At the r2SCAN level, calcium magnesium nitride (P-3m1) shows a volume of 13.1 Å^3/atom.